## m-hafnium oxide, Y replacing Hf paired with the H interstitial, charge -1, spin 1/2, about C1 symmetry, nucleus: O with 4 Hf at 2.12 to 2.29 Å, 2.13 Å from the atom with the most spin
HSE06 hybrid DFT results
remark: this charge is never the stable one
¹⁷O principal hyperfine coupling constant (smallest in magnitude): 3.50 MHz
principal component of A(¹⁷O) with the second-largest magnitude: 5.20 MHz
¹⁷O A-tensor eigenvalue of largest magnitude: -16.7 MHz
core-polarization contribution to the ¹⁷O isotropic hyperfine coupling constant: 3.88 MHz